Computed values

amorphous In-Zn oxide (In:Zn = 5:1), In atom (bonded to 5 O at 2.10 to 2.20 Å), defect-free, quenched sample 2 by r2SCAN with semicore states (remark: such values missed their lab check, which had only other elements; a learned potential made the glass) → quadrupole coupling C_Q of ¹¹⁵In 267 MHz
non-crystalline InGaZnO₄, In atom (bonded to 5 O; 3.71 Å from the defect) at interstitial H (charge -1; as H on metal; nearest metals Zn at 1.6 Å, Zn at 1.7 Å, Ga at 2.5 Å, Ga at 2.8 Å and In at 3.5 Å) by r²SCAN (remark: such values missed their lab check, which had only other elements; a learned potential made the glass; usually not the lowest form at this charge; includes a lasting rearrangement of the glass) → quadrupole coupling C_Q of ¹¹⁵In 187 MHz, field-gradient asymmetry η 0.31
amorphous In-Ga-Zn oxide (In:Ga:Zn = 2:3:1), In atom (bonded to 6 O at 2.09 to 2.41 Å), defect-free, quenched sample 2 by r2SCAN with semicore states (remark: such values missed their lab check, which had only other elements; a learned potential made the glass) → quadrupole coupling C_Q of ¹¹⁵In -277 MHz
amorphous 5:1:6 indium-gallium-zinc oxide, In atom (bonded to 5 O; to 4 O without the defect; 3.22 Å from the defect) at interstitial H (charge -1; as a hydroxyl; nearest metals Zn at 2.4 Å, Ga at 2.5 Å, Zn at 2.6 Å, In at 2.8 Å and In at 3.0 Å) by r²SCAN (remark: such values missed their lab check, which had only other elements; a learned potential made the glass; it may ionize in a larger cell; metals trap two of the electrons, and in HSE06 such forms are almost never as stable as charge +1) → quadrupole coupling C_Q of ¹¹⁵In 199 MHz, field-gradient asymmetry η 0.43